| formula | space group | system | method | remark | result |
|---|---|---|---|---|---|
| clean (111) surface of iridium | - | C atom (bonded to O and Mo; one of 3 alike) of intact adsorbed Mo(CO)6, coverage 0.98 per nm² | PBEsol ΔSCF on r2SCAN+rVV10 geometries | not checked against measurements; at best metastable, as a reacted form is lower | C 1s core-level shift (work function of the adsorbate-free surface added) with respect to C bound to O and Mo in gaseous molybdenum hexacarbonyl -2.08 eV |
| the aqueous equilibrium [PdCl2(H2O)2] ⇌ [PdCl2(OH)(H2O)]⁻ + H⁺ | - | - | ωB97M-V/SMD//B3LYP-D4 with no outer waters and a literature proton hydration energy | this method missed its lab check; the method's mean absolute error on like measurements is 4.1 log units | acid dissociation exponent at 25 °C 5.0; standard reaction free energy ΔG° at 25 °C 28.5 kJ mol⁻¹ |
| ZrHfO$_{4}$ | Cmmm, no. 65 | Sb at the Hf position | DFT-HSE06 | this method missed its lab check | maximum stable charge state, q$_{max}$ 1 e; q$_{min}$ (lowest stable charge state) -1 e |
| Si$_{2}$N$_{2}$O | Cmc2$_{1}$, no. 36 | O-on-N antisite, charge +1, atom: N with 3 Si at 1.70 to 1.74 Å, 2.8 Å from the defect | r2SCAN ΔSCF | such values missed their lab check | ΔE$_{B}$(N 1s) relative to the perfect crystal 0.94 eV; initial-state contribution to the N 1s core-level shift relative to the perfect crystal 0.93 eV; core-hole screening component of the nitrogen 1s XPS chemical shift vs. the defect-free crystal 0.01 eV |
| hydroxylated m-ZrO$_{2}$($\bar{1}$11) with 4.5 bridging OH groups per nm² | - | reaction O-H* + O-Zr(NMe2)3* → (O)2Zr(NMe2)2* + HNMe2 (later ligand exchange; following O-H* + Zr(NMe2)4 → O-Zr(NMe2)3* + HNMe2; the grafted Zr is bonded to two O of the surface), 1.33 nm² cell | HSE06-D3(BJ)//r2SCAN+rVV10 | r2SCAN+rVV10 missed its lab check on barriers | ΔE‡ 1.26 eV; reverse barrier height with respect to the products in their adsorbed state 0.61 eV |
| Ti(N(CH3)2) adsorbed on Si/Ti-terminated Ti5Si3(0001) | - | - | rev-vdW-DF2 | the program warned about an electronic state | ΔΦ$_{ads}$ at an area of 1.44 nm² per adsorbate -0.71 eV; top harmonic vibrational frequency of the adsorbed species 2991 1/cm |
| glassy InGaZnO$_{4}$ | - | In atom (bonded to 6 O; 3.05 Å from the defect) at interstitial H (charge +1; as a hydroxyl; nearest metals Zn at 2.4 Å, Ga at 2.5 Å, In at 2.8 Å, In at 2.9 Å and Zn at 2.9 Å) | LAK on r2SCAN geometries | such values missed their lab check, which had only other elements; a learned potential made the glass; includes a lasting rearrangement of the glass; the sign means little, as η is near 1 | ¹¹⁵In quadrupolar coupling constant C_Q -134 MHz |
| gas-phase dissociative electron attachment e⁻ + WO2Me → W(O)Me + O⁻ | - | - | B2GP-PLYP-D3(BJ)//ωB97X-D3(BJ) | not checked against measurements | thermodynamic threshold (T = 0 K) 6.28 eV |
| lone gold atom on a free-standing one-layer 1H-MoS$_{2}$ membrane with one missing S atom in the top face | - | at the transition state for passing through | r2SCAN+rVV10 | - | energy penalty for distorting the sheet 6.04 eV |
| CaF$_{2}$ | Fm$\bar{3}$m, no. 225 | P at the Ca position | r2SCAN with HSE06 band edges | such peaks were too low in GaN | peak emission energy E$_{em}$ for hole capture at charge 0 (if radiative) 2.95 eV |
| two-atom system of uncharged Sc and Ag in free space | - | lowest electronic state found, relative to the separate atoms | scalar-relativistic ωB97M-V | not checked against measurements | interatomic potential at 0.6 Å 978.2 eV; interatomic potential at 0.7 Å 555.6 eV; interatomic potential at 0.8 Å 324.8 eV; interatomic potential at 0.9 Å 198.4 eV; interatomic potential at 1 Å 125.6 eV; interatomic potential at 1.1 Å 81.25 eV |
| amorphous Al2O3 with 7.2 OH per nm² | - | 1-octanethiol adsorbed, 2.22 nm² cell, gas at 10 Pa | transition-state theory on ωB97M-V//r2SCAN+rVV10 | not checked against measurements; one patch of a glass that a learned potential made; the slab has a lower form | log10 θ$_{eq}$ of the intact molecule at 250 °C, neglecting reactions -3.0 |